reaction of OH⁻ with Ge(GeH3)(OH)2-H (a germanium cluster model) in water that breaks the Ge–H bond, 3 additional explicit H₂O, etchant at 1 mol L⁻¹, associative reaction path
functional: ωB97M-V/SMD//B3LYP-D4
remark: this method missed its lab check
reactant complex (RC) electronic energy relative to infinitely separated reactants: -52.8 kJ mol⁻¹
ΔE_elec of TS1 (Ge-O formation) vs. separated reactants: -30.4 kJ mol⁻¹
electronic energy of the first intermediate (adduct) relative to the separated reactants: -50.5 kJ mol⁻¹
Eel(TS2, Ge–H cleavage) − Eel(separated reactants): 29.9 kJ mol⁻¹
Eel(INT2, bond cleaved, new group on the center) − Eel(separated reactants): 13.3 kJ mol⁻¹
E(TS3) − E(separated reactants) for the step with 2 H transfers: 46.5 kJ mol⁻¹

O-site vacancy in 1:5 Ga:Zn amorphous oxide (cation atomic ratio)
functional: HISS
remark: a learned potential made the glass; not checked against measurements
standard deviation of the (+2/0) charge transition level over sites: 0.35 eV
standard deviation among sites of the charge-state transition level (+2/0), after any energetically downhill hop in either charge state: 0.28 eV
inter-site standard deviation of the ε(+2/0) transition level, same-site charge states: 0.34 eV

gas-phase dissociative electron attachment e⁻ + Te(tBu)F → Te(tBu)⁻ + F
functional: r²SCAN-D4//ωB97X-D3(BJ)
remark: not checked against measurements
0 K thermochemical threshold energy: 1.86 eV

isolated neutral Cr–Mo atom pair, lowest-energy electronic solution found, classical scattering integral over the repulsive part of the pair potential, Mo impact on Cr at rest, energy as E_lab
functional: scalar-relativistic r²SCAN
remark: not checked against measurements
Sn at 285 eV: 454 eV Å²
Sn at 854 eV: 901 eV Å²
Sn at 2845 eV: 1740 eV Å²
Sn at 8536 eV: 2690 eV Å²

near-interface Si dangling bond (back bonds: 2 Si, 1 O) in a HfO2/SiO2/Si(001) stack, 0.5 Å into the Si from interface 4, the lower (001) face of Si against SiO2, total charge +1, reaction: Si-H + H in a bond of the channel → bare Si + H2
functional: HISS + transition-state theory with a kT/h prefactor
remark: one path at one site in one model; the same calculation in HSE06 missed its lab check
decadic logarithm of the forward rate constant in 1/s, corrected for zero-point energy, at 125 °C: -3.8
decadic logarithm of the forward rate constant in 1/s, corrected for zero-point energy, at 400 °C: 3.3
log10 of the backward rate constant in s⁻¹, including ZPE correction, at 125 °C: 1.6
log10 of the backward rate constant in s⁻¹, including ZPE correction, at 400 °C: 6.5

aluminum- and cerium-doped Pca2_1 Hf0.5Zr0.5O2 with the two dopants on 6.25% and 3.12% of the cation sites respectively and 1.56% of the O sites vacant for charge compensation, stress-free, Zr15Hf14Al2CeO63 SQS supercell, one configuration
functional: LDA
remark: not checked against measurements
average high-frequency dielectric constant ε∞: 5.34

a-HfO2 (6.7 OH/nm²), reaction O-[C4H12NSi]* + Hf(NMe2)4 → O-Hf(NMe2)3* + [C4H12NSi]NMe2 (Hf(NMe2)4 = tetrakis(dimethylamido)hafnium) at a full inhibitor layer of bis(dimethylamino)dimethylsilane (bound by SiMe2(NMe2)2 + H* → SiC4H12N* + C2H7N; 1.7 per nm²), less one molecule per cell,, simulation cell cross-section 1.19 nm²
functional: optB88-vdW//r²SCAN+rVV10
remark: not checked against measurements; one patch of a glass that a learned potential made; other bonds change too
energy of the adsorbed products relative to the separated reactants: -1.61 eV

fluorite AuAl2(110) with a flat, clean surface, 153 Å² surface cell
functional: r²SCAN + Boltzmann transport
remark: this method missed its lab check on pure metals; the bare face reconstructs in this cell
fraction of drift momentum lost in surface scattering, 1 - p (0 if specular): 0.285
one surface's contribution to (ρ − ρ0)d in a thick film, averaged over all current directions: 5.06 μΩ cm nm
Δρ·d per surface, thick-film limit, I ∥ [1-10]: 3.41 μΩ cm nm
Δρ·d per surface, thick-film limit, I ∥ [001]: 6.65 μΩ cm nm
drift-momentum loss fraction 1 − p on electron scattering, as calculated before relaxation (specular = 0): 0.224
thickness-normalised excess resistivity Δρ·d for one surface of a thick film, 100% diffuse scattering: 17.76 μΩ cm nm

a shorted capacitor of wurtzite AlN (0001) between Hf(0001) electrodes, 8 cation planes thick, hcp Hf strained to fit the film, single domain, planes counted from the interface that the polarization points away from
functional: r²SCAN+rVV10
remark: not checked against measurements; an interface reacted
DOS at the Fermi level in cation layer 7: 0.0054 per eV per cation
DOS at the Fermi level in cation layer 8: 0.015 per eV per cation

α-cristobalite SiO2(101) with 4.9 single silanols per nm², etch step (*O)3Si(NH2) + HF(g) + H2O(g) → (*O)2SiF(NH2) + *OH + H2O(g) (HF breaking the Si-O back bond, with H2O as the proton's relay), 1.63 nm² cell
functional: r²SCAN+rVV10
remark: not checked against measurements
simultaneous adsorption energy of both reactant molecules (below zero when bound): -1.36 eV
E(separated products) − E(separated reactants): 0.16 eV
reaction energy E_rxn (separated reactants to separated products, best of the sites sampled): -0.49 eV
energy of reaction from infinitely separated reactants to surface-bound products prior to desorption: -0.36 eV

isolated Ni adatom on Cu(111)
functional: RPBE
remark: the same calculation in r2SCAN+rVV10 missed its lab check on metal adatoms
adsorption energy relative to the free atom (negative = bound): -2.583 eV

the gas-phase dissociative electron attachment e⁻ + YCl3(C2H4) → YCl2(C2H4)⁻ + Cl
functional: r²SCAN-D4//ωB97X-D3(BJ)
remark: not checked against measurements
0 K thermochemical threshold energy: 3.00 eV

gas-phase insertion reaction of SiH2 with Ti(CH3)Cl3 giving Ti(SiH2Cl)(CH3)Cl2
functional: ωB97M-V//ωB97X-D3(BJ)
transmission coefficient κ (Eckart tunneling, highest TS, 100 °C): 1
transmission coefficient κ (Eckart tunneling, highest TS, 200 °C): 1
transmission coefficient κ (Eckart tunneling, highest TS, 300 °C): 1
transmission coefficient κ (Eckart tunneling, highest TS, 400 °C): 1

a single Rh adatom on Si(111), with one H on each top Si atom
functional: HSE06+D3(BJ)//r²SCAN+rVV10
remark: the same calculation in r2SCAN+rVV10 missed its lab check on metal adatoms; it lies within the top layers, so is no ordinary adatom; may depend on the cell and k-mesh
adsorption energy relative to the free atom (negative = bound): -4.052 eV

Cu interstitial in a-TiSi2O6, charge state +1, averaged over cells
functional: RPA on r²SCAN's orbitals
remark: not checked against measurements; a learned potential made the glass; from 1 of 2 cells
correction to the r2SCAN barrier for migrating 10 Å from the lowest-energy site: 0.02 eV

Ge in place of Zr at the 180° domain wall on (010) in polar orthorhombic (Pca21) ZrO2, with the tetragonal pattern kept and the polar layers in register, charge 0, defect at (0, 0, 0) of the non-polar parent's cell, one defect per 54 Å² of wall
functional: r²SCAN on r²SCAN+rVV10 geometries
remark: not checked against measurements; the wall slides freely from some places
E_bind (defect–wall, positive when attractive): 0.668 eV

SiH4 adsorbed on GaN(10-10), with one F on each top Ga and one H on each top N, molecularly adsorbed at 1.01 per nm²
functional: r²SCAN+rVV10
remark: not checked against measurements
binding energy to the surface (negative if bound): -0.32 eV

sulfur adatom on the clean NiAl (110) surface, adsorbate density 1.08 nm^-2
functional: r²SCAN+rVV10
surface deformation energy: 0.20 eV
interaction energy between the deformed adsorbate and the deformed surface: -5.29 eV
non-local van der Waals contribution to the adsorption energy: -0.17 eV
zero-point energy change upon adsorption (ΔZPE): 0.04 eV
highest harmonic vibrational frequency of the adsorbate: 376 cm⁻¹

the gas-phase dissociation MgEt(NH2)⁺ → MgEt⁺ + NH2
functional: ωB97M-V//ωB97X-D3(BJ)
remark: not checked against measurements
energy change on dissociation at 0 K: 1.90 eV

HCO(a) → CO(a) + H(a) on the Si-terminated (111) face of TiSi2, Strukturbericht C54
functional: r²SCAN+rVV10//rev-vdW-DF2
remark: not checked against measurements
reaction energy with each species adsorbed separately: -0.13 eV

second transition state for Mo–O bond cleavage in MoO2(OH)-OMoO2OH (MoO3 cluster model) by NH3 in aqueous solution, 3 further explicit waters, etchant at 1 mol/L, a path on which the metal first binds the new group; at this point: Mo-O breaks
functional: B3LYP-D4/C-PCM
remark: the vibrations don't confirm a saddle
r(Mo–O_leaving): 3.335 angstrom
magnitude of the imaginary vibrational frequency: 30 cm⁻¹

Al(C2H5)(CH3)* dissociation to Al(C2H5)* + CH3* on Al3Ti(110)-Al
functional: harmonic transition-state theory on RPBE//rev-vdW-DF2
remark: no saddle, as the path falls straight to the products
log10 of the rate constant of the forward reaction in s⁻¹ at 200 °C: 11.6
log10 of the rate constant of the forward reaction in s⁻¹ at 300 °C: 11.7
log10 of the rate constant of the forward reaction in s⁻¹ at 400 °C: 11.8
log10 of the site-normalized backward rate constant in s⁻¹ at unit coverages, 300 °C: 10.5

zinc-blende aluminium arsenide, In_Al, neutral defects at 1e20 cm⁻³
functional: PBEsol (partly with r²SCAN force constants) + T-matrix and Boltzmann transport
remark: the same calculation in r2SCAN missed its lab check
lattice thermal conductivity κL at 300 K in the mass-only approximation for defect scattering: 35.8 W/m-K
phonon thermal conductivity at 300 K with defect-induced force-constant changes but no mass difference: 59.8 W/m-K

a-InGaZnO (In:Ga:Zn = 4:2:3), O atom (neighbours Ga at 1.82 Å (which has 4 O), Zn at 1.99 Å (5 O), In at 2.08 Å (6 O); 3.38 Å from the defect) at an O vacancy (charge 0; the missing O was bonded to 1 In and 2 Ga; nearest metals Ga at 1.5 Å, In at 1.7 Å, Ga at 2.9 Å, In at 3.0 Å and Zn at 3.2 Å)
functional: r²SCAN
remark: not checked against measurements; a learned potential made the glass; with the core hole its sign may differ
initial-state contribution to the O 1s binding energy shift from the average over O atoms in the defect-free film: -0.34 eV
O 1s BE shift (initial state only, same atom, defective minus pristine): -0.47 eV